[dielectric-dependent range-separated hybrid r2SCAN] Si replacing one P atom in isolated phosphorene (remark: depends on the cell's size; a charge is only barely stable; such values missed their lab check): transition level ε(+/0) measured from the VBM = 0.04 eV, transition level ε(+/0) measured down from the CBM = 2.11 eV, (+1/0) charge transition level relative to the vacuum level = -5.71 eV
[PBEsol on r2SCAN geometries] extra Cu atom in OSG (SiCOH) in which one quarter of the bridges are CH2, averaged over cells with only the lowest-energy site of each counted (remark: not checked against measurements; the glass is a bond-switching model): transition level ε(+/-) measured from the VBM = 2.85 eV
[HISS] monoclinic Ga2O3, Ga-site Hg, Ga site surrounded by 6 O atoms averaging 2.00 Å away, m_tot(q = 0) = 1 μB, m_tot(q = -1) = 0 μB (remark: this method missed its lab check): transition level ε(0/-) measured from the VBM = 2.08 eV, transition level ε(0/-) measured down from the CBM = 3.31 eV
[dielectric-dependent range-separated hybrid r2SCAN] substitutional S at the Mo site in a freestanding 2H-MoS2 monolayer under a tensile biaxial strain of 2% (remark: such values missed their lab check): transition level ε(+/0) measured from the VBM = 0.31 eV, transition level ε(+/0) measured down from the CBM = 1.93 eV, (+1/0) charge transition level relative to the vacuum level = -6.20 eV, transition level ε(0/-) measured from the VBM = 1.65 eV, transition level ε(0/-) measured down from the CBM = 0.59 eV, (0/-1) charge transition level relative to the vacuum level = -4.86 eV
[r2SCAN with HSE06 band edges] zircon-type HfSiO4, Hf-site Zr (remark: less sure for a partly filled d or f shell; may be too deep; the host's gap may be too narrow): transition level ε(0/-) measured from the VBM = 6.50 eV, transition level ε(0/-) measured down from the CBM = 0.74 eV
[r2SCAN+rVV10] Al_Mo in free-standing monolayer 2H-MoTe2 (remark: such values missed their lab check): transition level ε(+/0) measured from the VBM = -0.16 eV, transition level ε(+/0) measured down from the CBM = 1.33 eV, (+1/0) charge transition level relative to the vacuum level = -5.23 eV, transition level ε(0/-) measured from the VBM = 0.70 eV, transition level ε(0/-) measured down from the CBM = 0.47 eV, (0/-1) charge transition level relative to the vacuum level = -4.37 eV
[G₀W₀@r2SCAN + r2SCAN relaxation energies] α-Al2O3 [R-3c], Se on O's site (remark: the host's gap may be too narrow; not converged with the cell's size; not checked against measurements): transition level ε(+/0) measured from the VBM = 3.00 eV
[DD-RSH-CAM] 2H-WSe2, C in an interstitial position (remark: a lower state may be missing; this method missed its lab check): transition level ε(0/-) measured from the VBM = 0.82 eV, transition level ε(0/-) measured down from the CBM = 0.69 eV, transition level ε(-/2-) measured from the VBM = 1.16 eV, transition level ε(-/2-) measured down from the CBM = 0.35 eV
[r2SCAN+rVV10] single H atom adsorbed on a free-standing buckled antimonene monolayer (remark: such values missed their lab check): transition level ε(+/0) measured from the VBM = 0.32 eV, transition level ε(+/0) measured down from the CBM = 1.18 eV, (+1/0) charge transition level relative to the vacuum level = -4.75 eV, transition level ε(0/-) measured from the VBM = 1.15 eV, transition level ε(0/-) measured down from the CBM = 0.35 eV, (0/-1) charge transition level relative to the vacuum level = -3.92 eV
[HSE] 4H-SiC [P6_3mc], defect pair of Si-site P and H in an interstitial position, Si(h) site, total magnetization 1 μ_B (q = +1) and 0 μ_B (q = 0), metastable structure at q = +1 (remark: one charge is never the lowest (negative U)): transition level ε(+/0) measured from the VBM = 0.67 eV, transition level ε(+/0) measured down from the CBM = 2.47 eV
[HSE06 + a hydrogenic model with r2SCAN's band mass] trigonal Te, substitutional As (remark: an unsure finite-size correction; spin-orbit coupling matters here, and is left out; this method missed its lab check): transition level ε(0/-) measured from the VBM = 0.00 eV, transition level ε(0/-) measured down from the CBM = 0.72 eV
[HSE] wurtzite CdS, S-site C: transition level ε(3+/2+) measured from the VBM = 0.43 eV, transition level ε(3+/2+) measured down from the CBM = 1.79 eV, transition level ε(2+/0) measured from the VBM = 0.89 eV, transition level ε(2+/0) measured down from the CBM = 1.34 eV, transition level ε(0/-) measured from the VBM = 1.18 eV, transition level ε(0/-) measured down from the CBM = 1.05 eV
[r2SCAN with HSE06 band edges] rhombohedral BaTiO3 [R3m], Ti-site B (remark: the host's gap is unsure; the carriers probably lie mostly on the host's atoms; this method missed its lab check): transition level ε(3+/2+) measured from the VBM = 0.83 eV, transition level ε(3+/2+) measured down from the CBM = 3.13 eV
[DD-RSH-CAM] tetragonal rutile SnO2, Sn-site Re (remark: spin-orbit coupling matters here, and is left out; less sure for a partly filled d or f shell; the host's gap may be too wide): transition level ε(3+/2+) measured from the VBM = 0.99 eV, transition level ε(3+/2+) measured down from the CBM = 3.15 eV, transition level ε(2+/+) measured from the VBM = 2.36 eV, transition level ε(2+/+) measured down from the CBM = 1.78 eV, transition level ε(+/0) measured from the VBM = 3.04 eV, transition level ε(+/0) measured down from the CBM = 1.10 eV
[dielectric-dependent range-separated hybrid r2SCAN] Rh_Pt in free-standing monolayer 1T-PtSe2 (remark: such values missed their lab check): transition level ε(+/0) measured from the VBM = 0.15 eV, transition level ε(+/0) measured down from the CBM = 2.33 eV, (+1/0) charge transition level relative to the vacuum level = -6.30 eV, transition level ε(0/-) measured from the VBM = 0.89 eV, transition level ε(0/-) measured down from the CBM = 1.58 eV, (0/-1) charge transition level relative to the vacuum level = -5.55 eV
[r2SCAN with HSE06 band edges + a hydrogenic model with r2SCAN's band mass] tetragonal GeSi3 [P-4m2], Ge-site P, chemically ordered alloy (remark: this method missed its lab check): transition level ε(+/0) measured from the VBM = 0.90 eV, transition level ε(+/0) measured down from the CBM = 0.03 eV
[r2SCAN+rVV10] free-standing ML β-ZrNCl containing one N_Zr point defect (remark: such values missed their lab check): transition level ε(2+/+) measured from the VBM = -0.74 eV, transition level ε(2+/+) measured down from the CBM = 2.93 eV, (+2/+1) charge transition level relative to the vacuum level = -7.69 eV, transition level ε(-/2-) measured from the VBM = 2.48 eV, transition level ε(-/2-) measured down from the CBM = -0.29 eV, (-1/-2) charge transition level relative to the vacuum level = -4.47 eV
[r²SCAN] MgO, Mg-site Nb, most stable geometry for each charge state (remark: not checked against measurements): transition level ε(2+/+) measured from the VBM = 2.89 eV, d(ET − EV)/dp, +2/+1 level = -9 meV/GPa, linear pressure coefficient of E_CBM − ε(+2/+1) = 71 meV/GPa
[r2SCAN with HSE06 band edges] monoclinic YAl3N4 [Cm], Al-site Mg, alloy with ordered site occupancy, 2a crystallographic site with 4 adjacent nitrogen atoms, 1.95 Å away on average (remark: the host's gap may be too narrow; this method missed its lab check): transition level ε(+/-) measured from the VBM = 0.89 eV, transition level ε(+/-) measured down from the CBM = 2.82 eV
[r²SCAN] substitutional N at the O site in a-InGaZnO with In:Ga:Zn = 5:1:3, O site with d(O–Ga) = 1.79 Å, d(O–Zn) = 1.88 Å, d(O–In) = 2.10 Å in the defect-free cell (remark: a learned potential made the glass; not checked against measurements, and a related check on crystals missed; one site in one model): transition level ε(+/-) measured from the VBM = 1.16 eV
[G₀W₀@r2SCAN + r2SCAN relaxation energies] rhombohedral YOF, F-site P (remark: an unsure finite-size correction; the host's gap may be too narrow; not converged with the cell's size; not checked against measurements): transition level ε(6+/4+) measured from the VBM = 2.48 eV, transition level ε(4+/2+) measured from the VBM = 3.67 eV
[r²SCAN] low quartz (SiO2), Si-site Bi, most stable geometry for each charge state (remark: a doubtful state; not checked against measurements): transition level ε(0/-) measured from the VBM = 2.50 eV, d(ET − EV)/dp, 0/-1 level = 70 meV/GPa, linear pressure coefficient of E_CBM − ε(0/-1) = 23 meV/GPa
[r2SCAN with HSE06 band edges] zinc-blende GeSi, As in an interstitial position (remark: a lower state may be missing): transition level ε(+/0) measured from the VBM = 0.46 eV, transition level ε(+/0) measured down from the CBM = 0.63 eV, transition level ε(0/-) measured from the VBM = 0.74 eV, transition level ε(0/-) measured down from the CBM = 0.35 eV
[HSE] MgAl2O4 spinel [Fd-3m], Mg-site Ba (remark: a charge may not be stable; the host's gap may be too narrow): transition level ε(+/0) measured from the VBM = 0.78 eV, transition level ε(+/0) measured down from the CBM = 6.40 eV